First-principles data

In$_{2}$Al$_{2}$P$_{3}$As (space group R3m, no. 160), [0001] axis strained uniaxially by +1% / PET-OMat-S+D3(BJ) (machine-learned potential) / E$_{strained}$ − E$_{unstrained}$: 0.810 meV atom⁻¹ / σ (uniaxial, tension positive): 1.153 GPa
BaSe$_{3}$ (space group P$\bar{4}$2$_{1}$m, no. 113), P = 1 GPa / r2SCAN meta-GGA (remark: without LO-TO splitting) / top zone-centre optical mode: 256 cm^-1
TlNiF$_{6}$ (space group R$\bar{3}$, no. 148) / PBEsol+U / net magnetization: 0.12 μB per atom
LiRhS$_{2}$ (space group P$\bar{3}$m1, no. 164) / WC / harmonic average of the effective mass of holes over crystal directions: 1.187 m_0